TiSi$_2$(001) (Strukturbericht C54, clean surface), N atom (in C3H8N; bonded to 2 C, and to Ti of the surface) of reacted Ti(NEtMe)4 (split into C9H24N3Ti (on Si and Ti) and C3H8N (on Ti)), areal coverage of 0.64 per square nanometer | r²SCAN ΔSCF on r²SCAN+rVV10 geometries (remark: its lab check passed, but had no case like this; the thin slab distorts; the surface is metastable, as it has a lower form; other products may be lower) | binding energy of the N 1s photoemission line (zero at the Fermi level, calibrated using one measured line): 397.52 eV
gas-phase reaction Hf(CH3O)(MeCp)2(CH3) + Si(NH2)4 → Hf(CH3O)(MeCp)(CH3)(NH2) + Si(NH2)3(cyclo[C(CH3)CHCHCHCH]), second reactant: a molecular model of an amino group; surface modeled: silicon nitride | r²SCAN-D4//ωB97X-D3(BJ) (remark: not checked against measurements; the saddle lies below the separated products; another of the model's groups binds in the highest saddle, which may lie too low) | ΔH‡(298 K) relative to separated reactants on the singlet surface: 115.4 kJ mol⁻¹
an extra F atom in amorphous Ti42C17N41, mean over cells, most stable site half filled in equilibrium with ideal F2 gas | r²SCAN (remark: not checked against measurements; a site's energy may be too low, if the glass itself settled; a cell of the glass isn't fully settled; a most stable site has a host atom moved to another place, and a lower one may have been missed; the glass itself settled at a site, which makes this unsure; a learned potential made the glass) | log₁₀[p$_{gas}$(25 °C)/bar]: -147.3 | log₁₀[p$_{gas}$(100 °C)/bar]: -116.0 | log₁₀[p$_{gas}$(400 °C)/bar]: -60.6
ferroelectric Pca2_1 Hf$_{0.5}$Zr$_{0.5}$O$_2$(001) film sandwiched between Ti-terminated TiN(111) electrodes under short-circuit conditions, 8 cation planes thick, ordered alloy, rock-salt TiN strained to fit the film, abrupt single-domain model, polarization counted from cubic fluorite, with 1 O added for each outermost cation at its top interface, polarized toward the top interface | LDA on r²SCAN+rVV10 geometries (remark: not checked against measurements; a band edge is near the Fermi level in r2SCAN+rVV10, so carriers may spill into the film; electrons in the film probably pin an interface's barrier; the reference film became distorted at an interface) | top-interface n-type SBH change from its stoichiometric value: -0.03 eV
Re_6 cluster on 1L-MoSe$_2$, best structure from the search, no reaction with the substrate | PBEsol (remark: the same calculation in r2SCAN+rVV10 missed its lab check; rests on an intact structure that is metastable against reacting with the surface) | island binding energy per atom with respect to well-separated adatoms (> 0 if bound): 3.61 eV | energy to remove one atom from the cluster as an isolated adatom: 5.26 eV | splitting energy into 4-atom + 2-atom adsorbed clusters: 6.40 eV | splitting energy into 3-atom + 3-atom adsorbed clusters: 6.60 eV
isolated Ru atom on unsupported graphene with a 21.8° tilt GB made up of five- and seven-membered rings | HSE06+rVV10 on r²SCAN+rVV10 geometries (remark: the same calculation in r2SCAN+rVV10 missed its lab check) | energy of the lowest-energy site referenced to the adatom on the pristine sheet: -0.29 eV
zircon (ZrSiO$_4$), La-H pair ($\mathrm{La_{Zr}}$–$\mathrm{H_{i}}$), charge -1, spin 1/2, about C1 symmetry, nucleus: O with 1 Si at 1.60 Å and 2 Zr at 2.15 to 2.20 Å, 2.15 Å from the atom with the most spin | HSE06 (remark: this charge is never the stable one) | isotropic ¹⁷O hyperfine constant A$_{iso}$: 5.21 MHz | ¹⁷O dipolar hyperfine coupling T (A∥ = a$_{iso}$ + 2T): -2.21 MHz | net unpaired spin inside the atomic Voronoi polyhedron: 0.042 electrons | s-orbital spin population in the atom's PAW sphere: -0.001 electrons | N$_p$↑ − N$_p$↓ in the atom's PAW sphere: 0.003 electrons
a-SiO$_2$ with 4.1 surface OH sites per nm², band of the bend of OH bonded to Si (the 2nd highest in wavenumber of 3 such; one mode per cell) at the reacting site after the step O-H* + O-MoOCl3* → (O)2MoOCl2* + HCl (earlier: MoOCl4 binds at O-H and loses Cl as HCl), 1.5 nm² per periodic cell | r²SCAN+rVV10 (remark: one small patch, and a learned potential made the glass; the product may have lower forms) | relative weight of the specified vibration in the band: 68 %
an extra He atom in amorphous Ta2N, mean over cells, most stable site half filled in equilibrium with ideal He gas | RPBE on rescaled r²SCAN geometries (remark: not checked against measurements; a cell of the glass isn't fully settled; a most stable site has a host atom moved to another place, and a lower one may have been missed; a learned potential made the glass) | log₁₀[p$_{gas}$(25 °C)/bar]: 29.7 | log₁₀[p$_{gas}$(100 °C)/bar]: 24.9 | log₁₀[p$_{gas}$(400 °C)/bar]: 16.5
amorphous Ga-Zn mixed oxide with a molar Ga-to-Zn ratio of 1:5, Zn atom (bonded to 5 O at 2.01 to 2.34 Å), defect-free, melt-quenched sample 5 | LAK on r²SCAN geometries (remark: such values missed their lab check; a learned potential made the glass; the sign means little, as η is near 1) | ⁶⁷Zn quadrupole coupling C_Q (eQV_zz/h): 13.3 MHz
surface reaction (CH3)2NNH2_ads → N(CH3)2_ads + NH2_ads on Mo(110) with an I precoverage of 5.3 × 10¹⁴ atoms/cm², 1.12 nm² surface supercell | optB88-vdW//rev-vdW-DF2 (remark: the same calculation in rev-vdW-DF2 missed its lab check on clean surfaces' barriers; the barrier may be too high, as the path starts above the reactants' lowest state; the layer rearranges into a higher form than its reference, and a lower one may exist; any barrier to entering the layer is left out) | energy of the activated complex relative to the reactant in the gas phase: -0.25 eV
W(110) with 3.5 Br per nm² on its terrace, etch step *WBr4 + *Br → WBr5(g) (the W is an adatom, and takes Br from the terrace), 1.13 nm² cell | RPBE//r²SCAN+rVV10 (remark: not checked against measurements; other bonds change too) | surface reaction energy before product desorption: 0.61 eV
interstitial Li in amorphous W$_2$C, relaxed from the largest voids, site-averaged | RPBE on r²SCAN geometries (remark: not checked against measurements; a learned potential made the glass; the glass settled further at some sites) | solution energy with bulk lithium as the reference state: -0.02 eV
Y-doped, O-deficient tetragonal Hf$_{0.75}$Zr$_{0.25}$O$_2$ (P42/nmc) with Y on 12.5% of cation sites and compensating vacancies on 3.12% of O sites, fully relaxed Hf$_{21}$Zr$_7$Y$_4$O$_{62}$ supercell, one special quasi-random structure | r²SCAN+rVV10 (remark: not checked against measurements) | average ion-clamped dielectric constant ε$_∞$: 4.73
lanthanum-doped HfO$_2$ in the polar Pca2_1 phase, La on 6.25% of cation sites with compensating V_O on 1.56% of O sites, film orientation (001), +3% biaxial strain, single quasi-random Hf$_{30}$La$_2$O$_{63}$ supercell, lowest unconstrained path located for switching 32 formula units | HSE06 on r²SCAN+rVV10 geometries | calculated bandgap energy (at the transition state): 5.07 eV
beta-Ga2O3 [C2/m], Hf on Ga's site next to a vacancy of Ga, charge 0, spin 1, on the Ga site with 4 O at a mean 1.84 Å and the Ga site with 4 O at a mean 1.84 Å, about C2h symmetry, nucleus: O with 4 Ga at 1.88 to 2.10 Å, 2.77 Å from the atom with the most spin, mean of 4 alike | r²SCAN on HSE06 geometries | e²qQ/h for ¹⁷O: -2.16 MHz | net unpaired spin inside the atomic Voronoi polyhedron: 0.029 electrons
monoclinic HfO$_2$ [P2$_1$/c], Sr-W pair ($\mathrm{Sr_{Hf}}$–$\mathrm{W_{Hf}}$), ground-state structure at each charge state q | DD-r²SCAN (remark: the supercell may bias an open shell's anisotropy; not checked against measurements) | dΔE_f/dε for (001) in-plane biaxial strain (positive in tension), q = -1, ε$_F$ = 0 at the VBM: -210 meV/% | strain coefficient of the formation energy for uniaxial stress along [100], tension positive, charge state q = -1, E$_F$ = VBM: -105 meV/%
ordered Hf$_{0.5}$Zr$_{0.5}$O$_2$ [P2$_1$], Ag substitutional on Hf, ordered alloy | HSE06 | nearest-neighbour distance d$_{NN}$ of Ag (neighbour: O), charge +1: 1.99 Å | Ag off-site displacement, q = +1: 0.24 Å | nearest-neighbour distance d$_{NN}$ of Ag (neighbour: O), charge 0: 1.99 Å | Ag off-site displacement, q = 0: 0.27 Å | nearest-neighbour distance d$_{NN}$ of Ag (neighbour: O), charge -1: 2.00 Å | Ag off-site displacement, q = -1: 0.22 Å
(2×2) phase of fcc-site O on Ir(111) at 1/4 ML coverage, C atom (bonded to 3 H and N) of intact adsorbed HNEtMe, areal coverage of 0.98 per square nanometer | RPBE ΔSCF on r²SCAN+rVV10 geometries (remark: its lab check passed, but had no case like this) | binding energy of the C 1s photoemission line (zero at the Fermi level, calibrated using one measured line): 285.24 eV
alpha-Al$_2$O$_3$, N-Zn pair ($\mathrm{N_{O}}$–$\mathrm{Zn_{Al}}$), charge -1, spin 1/2, about C1 symmetry, nucleus: N with 3 Al at 1.86 to 1.94 Å and 1 Zn at 2.20 Å, part of the defect and with the most spin | HSE06 | ¹⁴N Fermi contact hyperfine constant: 19.6 MHz | nitrogen-14 anisotropic hyperfine parameter (A∥ − a)/2: 37.4 MHz | ¹⁴N NQCC: 6.25 MHz | η$_{EFG}$: 0.13 | net unpaired spin inside the atomic Voronoi polyhedron: 0.799 electrons | s-orbital spin population in the atom's PAW sphere: 0.017 electrons
amorphous In-Ga mixed oxide with a molar In-to-Ga ratio of 1:2, Ga atom (bonded to 4 O; 3.72 Å from the defect) at an O vacancy holding one H (charge -1; as H on metal; the missing O was bonded to 2 In and 2 Ga; nearest metals In at 1.8 Å, Ga at 2.0 Å, In at 2.1 Å, Ga at 2.5 Å and Ga at 3.7 Å) | r²SCAN (remark: such values missed their lab check; a learned potential made the glass; metals trap two of the electrons, and in HSE06 such forms are almost never as stable as charge +1) | ⁷¹Ga QCC (C_Q): -17.1 MHz | quadrupolar asymmetry: 0.80
amorphous Ga-Zn mixed oxide with a molar Ga-to-Zn ratio of 5:1, O atom (bonded to 3 Ga; 3.94 Å from the defect) at interstitial H (charge -1; as a hydroxyl; nearest metals Ga at 2.4 Å, Ga at 2.5 Å, Ga at 2.8 Å, Ga at 3.0 Å and Ga at 3.2 Å) | HSE06 on r²SCAN geometries (remark: such values missed their lab check; a learned potential made the glass; metals trap two of the electrons; includes a lasting rearrangement of the glass) | C_Q(¹⁷O): 3.77 MHz
BOC(CH$_3$)(CHC(CH$_3$)(O))_ad → acac_ad + B_ad on rhodium (100), acac: acetylacetonate | rev-vdW-DF2 (remark: this method missed its lab check) | activation energy from the adsorbed reactant: 1.14 eV
amorphous In-Zn mixed oxide with a molar In-to-Zn ratio of 2:1, O atom (bonded to 2 In and 2 Zn; 2.64 Å from the defect) at interstitial H (charge -1; as H on metal; nearest metals Zn at 1.8 Å, In at 1.9 Å, Zn at 2.3 Å, Zn at 2.9 Å and In at 3.5 Å) | LAK on r²SCAN geometries (remark: such values missed their lab check; a learned potential made the glass; usually not the lowest form at this charge) | C_Q(¹⁷O): 1.40 MHz
hexagonal La$_2$O$_3$, Y-O pair ($\mathrm{Y_{La}}$–$\mathrm{O_{i}}$), ground-state structure at each charge state q | HSE06 (remark: not checked against measurements) | relaxation volume in charge state -2 with the Fermi level at the valence band maximum: 18.6 Å^3 | relaxation volume (charge state -2, electron reservoir at the CBM): 16.9 Å^3 | dΔE_f/dε for (001) in-plane biaxial strain (positive in tension), q = -2, ε$_F$ = 0 at the VBM: -113 meV/% | lowest slope of formation energy vs. tensile strain among defect orientations, uniaxial stress along [100], charge -2, Fermi level at the valence band maximum: -27 meV/% | max. dE_f/dε over orientations (uniaxial stress ∥ [100], tensile ε > 0, q = -2, E$_F$ = E$_{VBM}$): -7 meV/%
reaction SiH3CH3* → CH3* + SiH3* on Si-terminated IrSi(011) (axes b < a < c) precovered with 8.9 CH3 per nm², slab cell with a surface area of 1.57 nm² | rev-vdW-DF2 (remark: this method missed its lab check on clean surfaces' barriers; the layer rearranges into a lower form than its reference; the layer has a lower arrangement that the search missed; the barrier may be too high, as the path starts above the reactants' lowest state; counts from the reactant's rearranged layer; the top may be too high, as its layer is in a higher form than the reactant's; the barrier may be too low, as DFT didn't follow the whole path) | activation energy from the adsorbed reactant: 2.90 eV
(Sr, Zr)-codoped w-AlN with Sr on 25% and Zr on 25% of cation sites, fully relaxed, one Al$_{24}$Sr$_{12}$Zr$_{12}$N$_{48}$ SQS, uniform switching through the layered hexagonal (P6_3/mmc) structure | PBEsol (remark: not checked against measurements) | energy barrier for polarization reversal: 154.2 meV per formula unit | end-point energy difference of the switching path (final minus initial) at fixed dopant arrangement: -2.0 meV per formula unit | P$_s$ along c (ΔP/2): 94.4 μC/cm²
Ga vacancy near the pseudomorphic In$_{0.5}$Ga$_{0.5}$As/InP(001) interface, 2.3 Å deep in In$_{0.5}$Ga$_{0.5}$As, measured from interface 1, 4-fold coordinated by As | r²SCAN (remark: one site in one model; one charge is only metastable; the defect moves or rebonds away from this site; not converged with the cell's size; the same calculation in HSE06 missed its lab check) | E$_t$ − E$_v$ (+3/+1), In$_{0.5}$Ga$_{0.5}$As: -0.43 eV | E$_t$ − E$_v$ (+1/0), In$_{0.5}$Ga$_{0.5}$As: 0.43 eV | E$_t$ − E$_v$ (+1/-2), In$_{0.5}$Ga$_{0.5}$As: 0.27 eV | E$_t$ − E$_v$ (0/-1), In$_{0.5}$Ga$_{0.5}$As: 0.28 eV
amorphous oxide with a metal composition of In:Ga:Zn = 5:1:6, O atom (neighbours Zn at 1.91 Å (which has 3 O), Ga at 2.00 Å (5 O), In at 2.20 Å (7 O), In at 2.55 Å (5 O); 2.71 Å from the defect) at an O vacancy with one H 2.5 Å away (charge -1; as H on metal; the missing O was bonded to 3 In; the metals nearest to the vacant site are In at 1.9 Å, In at 2.2 Å, In at 2.4 Å, In at 2.5 Å and Ga at 3.6 Å) | LAK ΔSCF on r²SCAN geometries (remark: not checked against measurements; a learned potential made the glass; it may ionize in a larger cell; metals trap two of the electrons, and in HSE06 such forms are almost never as stable as charge +1; includes a lasting rearrangement of the glass; without the cell's charged background, about 0.2 eV higher per unit of positive charge) | ΔBE(O 1s) relative to the O mean in the defect-free film: 0.06 eV
SiH3(NMe2) adsorbed on hydroxylated MgO(111), with 13.1 bridging OH per nm², 1.09 intact molecules per nm² | rev-vdW-DF2//r²SCAN+rVV10 (remark: not checked against measurements) | ΔE$_{ads}$ (negative means binding): -0.41 eV
InP, C-P pair ($\mathrm{C_{P}}$–$\mathrm{P_{In}}$), charge 0, spin 1/2, about Cs symmetry, nucleus: P with 1 C at 1.79 Å and 2 P at 2.37 to 2.38 Å, part of the defect, 2.6 Å from the atom with the most spin | r²SCAN on HSE06 geometries (remark: the isotropic part lacks core polarization) | isotropic ³¹P hyperfine coupling constant: 2256 MHz | ³¹P dipolar HFC A$_{dip}$ (A∥ = A$_{iso}$ + 2A_dip): 37.3 MHz
WO3 [P21/c], Cd on W's site | G₀W₀@r²SCAN + r²SCAN relaxation energies (remark: a charge may not be stable; the host's gap is unsure; the carriers probably lie mostly on the host's atoms; a doubtful quasiparticle; not converged with the cell's size; not checked against measurements) | ε(+1/0) − E$_v$: 0.87 eV